Computed values

According to DFT-LDA, ZnCa2O3 (space group Immm, #71) has an E_f of -2.6 eV/atom.